* CdAl₂SiAs₄ in I4̄, (121) slab: r2SCAN+rVV10 E_surf 0.9 J m-2
* CsAuTe in Pmma: the study of doping limits (r2SCAN, against HSE06's band edges) p-type doping limit above the VBM -0.05 eV, n-type dopability limit below the conduction-band minimum (CBM) 0.37 eV, minimum of the electron and hole doping limits -0.05 eV
* Ba₂MgCrO₆ in Fm3̄m: r2SCAN+U net spin moment 0.0 Bohr magnetons per atom
* CoB in Cmcm: r2SCAN incompressibility 301 GPa
* Bi₂Sb₃As₃O₁₂ in P1̄: r2SCAN rigidity modulus 14 GPa, Young's modulus (Y) 32 GPa
* ScGe in Cmcm: PBEsol mean atomic volume 19 Å³/atom
* Rb₁₅In₇Ir₈O₃₀ in C2/m: r2SCAN net spin moment 0.0 Bohr magnetons per atom
* PrMnNi₄ in F4̄3m: r2SCAN rigidity modulus 46 GPa, Young's modulus (Y) 124 GPa